First-principles data

Within DFT (LDA), MoAu$_5$ [C2/m] is found to have a net magnetic moment of 0.1 μB/atom.

Ag$_2$RuBr$_6$ [Fm$\bar{3}$m] was studied in DFT (PBEsol) (remark: not the ground state), where its net magnetic moment equals 0.2 μB/atom.

Within DFT (PBEsol), CrMn2Ni [P4/mmm] (remark: doubtful) is found to have a net magnetic moment of 1.1 μB/atom.

Within PBEsol+SOC, VTeSe [P2/m] is found to have a net magnetic moment of 0.3 μB/atom.

MnPt5 [Cmmm] (+2% biaxial strain in the (010) plane) was studied in DFT (LDA), where its net magnetic moment equals 0.7 μB/atom.

RbGdIn2I6 [R3] was studied in hybrid DFT (HSE06), where its net magnetic moment equals 0.7 μB/atom.

Cu$_2$InCoSe$_4$ [I$\bar{4}$2m] was studied in HSE12, where its net magnetic moment equals 0.2 μB/atom.

GdYMn$_2$Fe$_2$Si$_4$ [C222] was studied in optB86b-vdW+U, where its net magnetic moment equals 1.2 μB/atom.

γ′-TiCo$_3$ (under biaxial strain of +1.2% in the (110) plane) was studied in MS-B86bl (remark: doubtful), where its net magnetic moment equals 0.7 μB/atom.

Zr$_4$WCr [P4/mmm] was studied in DFT (r2SCAN), where its net magnetic moment equals 0.4 μB/atom.

Within r2SCAN+rVV10, full-Heusler MnCo$_2$Al (under biaxial strain of -1.2% in the (111) plane) is found to have a net magnetic moment of 1.0 μB/atom. Measurements on unstrained MnCo2Al (Fm-3m) find a saturation moment per atom of 1.01 μB (bulk).

Within DFT (LDA), K$_2$TaRuO$_6$ [Fm$\bar{3}$m] is found to have a net magnetic moment of 0.0 μB/atom.